| Formula | Symmetry | Case | Theory | Result |
|---|---|---|---|---|
| monoclinic InGa2AlSb4 | Cm | - | SevenNet-l3i5+D3(BJ) (machine-learned potential) | enthalpy of formation -0.07 eV per atom |
| monoclinic Co2Cu(001) slab | P2/m | 6.1 Å film | DFT (PBE) | electronic DOS in a window of about ±0.2 eV centered on the Fermi energy 0.962 states/eV per atom; electron spin polarization in an energy window around E_F -68.65 %; maximum site-projected spin moment 1.715 μB |
| tetragonal NbSiAs | P4/nmm | - | DFT (PBEsol) | electronic DOS in a window of about ±0.2 eV centered on the Fermi energy 0.199 states/eV per atom |
| tetragonal ScBSe3 | I-4m2 | - | DFT-LDA | electronic DOS in a window of about ±0.2 eV centered on the Fermi energy 0.314 states/eV per atom; Voigt–Reuss–Hill shear modulus 44.75 GPa; VRH-averaged elastic modulus E 115.2 GPa; elastic stiffness constant C11 155.3 GPa; elastic stiffness constant C12 95.32 GPa; elastic stiffness constant C13 36.04 GPa |
| monoclinic CuAl7 | P2/m | Pb_Al (site 2 of 5), 1 in 28 | DFT (PBEsol) | unit-cell edge length a 4.907 angstrom; cell parameter along the b axis 2.874 angstrom; cell parameter along the c axis 9.213 angstrom; avg. dopant–NN distance (12 neighbors) 2.973 angstrom; relative variation of the volume per atom 3.113 % |
| monoclinic AuCu4Al5(010) slab | Cm | 6.2 Å film | DFT (PBEsol) | vacuum work function 4.78 eV |
| L11 PtAg(10-10) slab | R-3m | 4.1 Å film | DFT (PBE) | vacuum work function 5.13 eV |
| monoclinic SnPbSi3CGe4 | Cm | - | optB88-vdW | enthalpy of formation 0.32 eV per atom |